DFT results

compound & space group & method & atomic volume [Å^3/atom] \\
\hline
Al₂Ni₂Y & #139 & r2SCAN & 16 \\
InPt₂Hf₂Sb & #122 & r2SCAN & 21 \\